Q: What does r2SCAN give for a Ga atom (bonded to 4 O; 2.82 Å from the defect) at interstitial H (charge -1; as H on metal; nearest metals Ga at 1.6 Å, In at 2.5 Å, Ga at 2.7 Å, Ga at 2.8 Å and In at 3.5 Å) in amorphous indium gallium oxide with an atomic In:Ga ratio of 1:2 (remark: such values missed their lab check; a learned potential made the glass; usually not the lowest form at this charge; includes a lasting rearrangement of the glass)?
A: The gallium-71 quadrupolar coupling C_Q is -14.4 MHz and the electric field gradient asymmetry parameter is 0.64.

Q: What does rev-vdW-DF2 give for Ti(CH₃)Cl₃(ads) → Ti(CH₂)Cl₃(ads) + H(ads) on Si-terminated C54-TiSi₂(111), H-precovered at 17.6 nm⁻² (1.36 nm² surface supercell) (remark: this method missed its lab check on clean surfaces' barriers; the surface itself rearranges; the layer rearranges into a higher form than its reference, and a lower one may exist; it may split as it lands; the layer has a lower arrangement that the search missed; the search may have missed a lower arrangement of the layer; may include a further rebuilding of the surface)?
A: The transition-state energy relative to the adsorbed reactant is 1.48 eV.